Computed values

Compound; Space group; Case; Theory; Result
Pt7Cu4; P-1; neutral Cu-on-Pt antisite (site 2 of 4), 33-atom cell; DFT (PBEsol); density of states within about 0.4 eV of the Fermi level 0.871 states/eV per atom
W5CrN6; P3m1; neutral W vacancy (site 5 of 5), 48-atom cell; SOGGA11; "density of states within about 0.4 eV of the Fermi level 0.606 states/eV per atom; spin polarisation near the Fermi level 5.52 %; largest spin moment on one atom 1.527 μB"